Computed values

isolated neutral Fe–In diatomic system, ΔE = E_pair − ΣE_atom, lowest electronic state identified by scalar-relativistic r²SCAN (remark: not checked against measurements) → energy relative to the separated atoms at R = 0.3 Å 8110.3 eV, energy relative to the separated atoms at R = 0.35 Å 5462.7 eV, energy relative to the separated atoms at R = 0.4 Å 3809.6 eV, energy relative to the separated atoms at R = 0.45 Å 2748.4 eV, energy relative to the separated atoms at R = 0.5 Å 2012.0 eV, energy relative to the separated atoms at R = 0.6 Å 1066.4 eV
isolated neutral Pd–Bi diatomic system, ΔE = E_pair − ΣE_atom, lowest electronic state identified by scalar-relativistic Hartree-Fock (remark: not checked against measurements; lacks spin-orbit coupling, which matters here) → energy relative to the separated atoms at R = 2 Å 3.804 eV, energy relative to the separated atoms at R = 2.2 Å 1.187 eV, energy relative to the separated atoms at R = 2.4 Å 0.179 eV
an isolated pair of neutral B and Mg atoms, lowest electronic state found, relative to the separate atoms by scalar-relativistic r²SCAN (remark: not checked against measurements) → energy relative to the separated atoms at R = 0.7 Å 69.54 eV, energy relative to the separated atoms at R = 0.8 Å 45.48 eV, energy relative to the separated atoms at R = 0.9 Å 31.41 eV, energy relative to the separated atoms at R = 1 Å 22.51 eV, energy relative to the separated atoms at R = 1.1 Å 16.35 eV, energy relative to the separated atoms at R = 1.2 Å 11.75 eV
isolated neutral Br–Cd diatomic system, ΔE = E_pair − ΣE_atom, lowest electronic state identified by scalar-relativistic Hartree-Fock (remark: not checked against measurements) → energy relative to the separated atoms at R = 2.2 Å -0.751 eV, energy relative to the separated atoms at R = 2.4 Å -1.375 eV
isolated neutral Ge–Rb diatomic system, ΔE = E_pair − ΣE_atom, lowest electronic state identified by scalar-relativistic LDA (remark: not checked against measurements) → energy relative to the separated atoms at R = 0.3 Å 7661.3 eV, energy relative to the separated atoms at R = 0.35 Å 5137.1 eV, energy relative to the separated atoms at R = 0.4 Å 3588.7 eV, energy relative to the separated atoms at R = 0.45 Å 2556.5 eV, energy relative to the separated atoms at R = 0.5 Å 1873.3 eV, energy relative to the separated atoms at R = 0.6 Å 1063.8 eV
an isolated pair of neutral He and Co atoms, lowest electronic state found, relative to the separate atoms by scalar-relativistic PBE0 (remark: not checked against measurements) → energy relative to the separated atoms at R = 0.6 Å 67.38 eV, energy relative to the separated atoms at R = 0.7 Å 39.78 eV, energy relative to the separated atoms at R = 0.8 Å 23.70 eV, energy relative to the separated atoms at R = 0.9 Å 14.13 eV, energy relative to the separated atoms at R = 1 Å 8.489 eV, energy relative to the separated atoms at R = 1.1 Å 5.213 eV
an isolated pair of neutral Al and Br atoms, lowest electronic state found, relative to the separate atoms by scalar-relativistic Hartree-Fock (remark: not checked against measurements) → energy relative to the separated atoms at R = 1.1 Å 58.95 eV, energy relative to the separated atoms at R = 1.2 Å 39.97 eV, energy relative to the separated atoms at R = 1.3 Å 26.28 eV, energy relative to the separated atoms at R = 1.4 Å 16.47 eV, energy relative to the separated atoms at R = 1.5 Å 9.593 eV, energy relative to the separated atoms at R = 1.6 Å 4.859 eV
isolated neutral Kr–Bi diatomic system, ΔE = E_pair − ΣE_atom, lowest electronic state identified by scalar-relativistic r²SCAN (remark: not checked against measurements; lacks spin-orbit coupling, which matters here) → energy relative to the separated atoms at R = 3 Å 0.533 eV, energy relative to the separated atoms at R = 3.25 Å 0.238 eV, energy relative to the separated atoms at R = 3.5 Å 0.097 eV, energy relative to the separated atoms at R = 3.75 Å 0.032 eV
isolated neutral Cr–Zr diatomic system, ΔE = E_pair − ΣE_atom, lowest electronic state identified by scalar-relativistic MP2 (remark: not checked against measurements; far from CCSD(T), as second order isn't enough) → energy relative to the separated atoms at R = 1.2 Å 29.46 eV, energy relative to the separated atoms at R = 1.3 Å 13.23 eV, energy relative to the separated atoms at R = 1.4 Å 2.888 eV, energy relative to the separated atoms at R = 1.5 Å -3.566 eV, energy relative to the separated atoms at R = 1.8 Å -2.074 eV, energy relative to the separated atoms at R = 2 Å 0.440 eV
isolated neutral Ag–Bi diatomic system, ΔE = E_pair − ΣE_atom, lowest electronic state identified by scalar-relativistic PBE0 (remark: not checked against measurements; lacks spin-orbit coupling, which matters here) → energy relative to the separated atoms at R = 1.2 Å 142.1 eV, energy relative to the separated atoms at R = 1.3 Å 92.10 eV, energy relative to the separated atoms at R = 1.4 Å 59.62 eV, energy relative to the separated atoms at R = 1.5 Å 38.25 eV, energy relative to the separated atoms at R = 1.6 Å 24.35 eV, energy relative to the separated atoms at R = 1.8 Å 9.282 eV
an isolated pair of neutral B and Pd atoms, lowest electronic state found, relative to the separate atoms by scalar-relativistic Hartree-Fock (remark: not checked against measurements) → energy relative to the separated atoms at R = 0.125 Å 10507.1 eV, energy relative to the separated atoms at R = 0.15 Å 7618.7 eV, energy relative to the separated atoms at R = 0.2 Å 4506.6 eV, energy relative to the separated atoms at R = 0.25 Å 2877.7 eV, energy relative to the separated atoms at R = 0.3 Å 1893.4 eV, energy relative to the separated atoms at R = 0.35 Å 1286.1 eV
an isolated pair of neutral N and Ni atoms, lowest electronic state found, relative to the separate atoms by scalar-relativistic CCSD(T) (remark: not checked against measurements) → energy relative to the separated atoms at R = 0.4 Å 788.2 eV, energy relative to the separated atoms at R = 0.45 Å 557.5 eV, energy relative to the separated atoms at R = 0.5 Å 390.5 eV, energy relative to the separated atoms at R = 0.6 Å 197.8 eV, energy relative to the separated atoms at R = 0.7 Å 105.7 eV, energy relative to the separated atoms at R = 0.8 Å 59.11 eV
isolated neutral Xe–Re diatomic system, ΔE = E_pair − ΣE_atom, lowest electronic state identified by scalar-relativistic ωB97M-V (remark: not checked against measurements; lacks spin-orbit coupling, which matters here) → energy relative to the separated atoms at R = 2 Å 6.961 eV, energy relative to the separated atoms at R = 2.2 Å 3.658 eV, energy relative to the separated atoms at R = 2.4 Å 2.000 eV, energy relative to the separated atoms at R = 2.6 Å 1.179 eV, energy relative to the separated atoms at R = 2.8 Å 0.715 eV, energy relative to the separated atoms at R = 3 Å 0.424 eV
an isolated pair of neutral Ge and Y atoms, lowest electronic state found, relative to the separate atoms by scalar-relativistic CCSD(T) (remark: not checked against measurements) → energy relative to the separated atoms at R = 0.4 Å 3760.3 eV, energy relative to the separated atoms at R = 0.45 Å 2681.7 eV, energy relative to the separated atoms at R = 0.5 Å 1978.5 eV, energy relative to the separated atoms at R = 0.6 Å 1089.4 eV, energy relative to the separated atoms at R = 0.7 Å 606.7 eV, energy relative to the separated atoms at R = 0.8 Å 362.7 eV
isolated neutral Li–F diatomic system, ΔE = E_pair − ΣE_atom, lowest electronic state identified by scalar-relativistic ωB97M-V (remark: not checked against measurements) → energy relative to the separated atoms at R = 1.2 Å -3.837 eV
isolated neutral H–Kr diatomic system, ΔE = E_pair − ΣE_atom, lowest electronic state identified by scalar-relativistic CCSD(T) (remark: not checked against measurements) → energy relative to the separated atoms at R = 0.05 Å 6966.9 eV, energy relative to the separated atoms at R = 0.07 Å 4366.7 eV, energy relative to the separated atoms at R = 0.1 Å 2564.7 eV, energy relative to the separated atoms at R = 0.125 Å 1789.9 eV, energy relative to the separated atoms at R = 0.15 Å 1303.5 eV, energy relative to the separated atoms at R = 0.2 Å 749.1 eV